First-principles data

Sc₄Ag₂MgCu in Amm2 (1/1 superlattice) was studied in r2SCAN meta-GGA, where its average distance between Cu and its 14 nearest neighbours equals 3.166 Å.